Ba$_{2}$Ga$_{2}$SrZn$_{2}$ (R-3m, rhombohedral), (11-20) slab, 4.5 Å slab
functional: optB88-vdW
remark: doubtful: it includes the strain energy of another functional's geometry
surface energy γ: 0.60 J/m^2

Hf5Se4 (I4/m), (110) surface, 7.3 Å film
functional: PET-MAD-S 1.6 (machine-learned potential)
surface energy γ: 0.73 J/m^2

AlCu$_{2}$Pt (C2/m, monoclinic), (010) slab, 5.5 Å slab
functional: DFT (r2SCAN)
surface energy γ: 1.86 J/m^2

Au2Sn3 (R-3c), (10-11) surface, 11.7 Å film
functional: r²SCAN+SOC
remark: doubtful: it includes the strain energy of another functional's geometry
surface energy γ: 0.51 J/m^2

Ge$_{3}$MgSr (Cmcm, orthorhombic), (001) slab, 6.1 Å slab
functional: hybrid DFT (HSE06)
remark: doubtful: it includes the strain energy of another functional's geometry
surface energy γ: 0.66 J/m^2

GeIrZn$_{2}$ (P6$_{3}$/mmc, hexagonal), (0001) slab, 8.2 Å slab
functional: hybrid DFT (HSE06)
remark: doubtful: it includes the strain energy of another functional's geometry
surface energy γ: 1.15 J/m^2

YInSe3 (P21/m), (100) surface, 13.9 Å film
functional: DFT (r2SCAN)
surface energy γ: 0.21 J/m^2

BaO$_{2}$Sr (P-6m2, hexagonal), (11-20) slab, 9.1 Å slab
functional: DFT (r2SCAN)
surface energy γ: 0.91 J/m^2

Sc3Te4 (C2/m), (110) surface, 11.6 Å film
functional: SOGGA
remark: doubtful: it includes the strain energy of another functional's geometry
surface energy γ: 0.68 J/m^2

CsMnInCl6 (P312), (11-20) surface, 6.5 Å film
functional: DFT (PBEsol)
surface energy γ: 0.13 J/m^2

Ta5W4Cu (P4/mmm), (110) surface, 9.1 Å film
functional: DFT (PBEsol)
surface energy γ: 2.96 J/m^2

CaLaS2 (P4/mmm), (110) surface, 8.6 Å film
functional: DFT (PBEsol)
surface energy γ: 0.58 J/m^2

PdAuAl4 (P4/mmm), (101) surface, 10.3 Å film
functional: DFT (PBEsol)
surface energy γ: 1.26 J/m^2

Fe$_{8}$Si (I4/mmm, tetragonal), (101) slab, 12.5 Å slab
functional: DFT (r2SCAN)
remark: doubtful: this method may have relaxed the cell to another structure than the given one
surface energy γ: 2.59 J/m^2

rubidium copper trichloride (RbCuCl$_{3}$) (I4/mcm, tetragonal), (100) slab, 3.5 Å slab
functional: BEEF-vdW
remark: doubtful: it includes the strain energy of another functional's geometry
surface energy γ: 0.16 J/m^2

Ag$_{2}$RuV (P4/nmm, tetragonal), (100) slab, 8.8 Å slab
functional: SCAN+rVV10
remark: doubtful: it includes the strain energy of another functional's geometry
surface energy γ: 2.13 J/m^2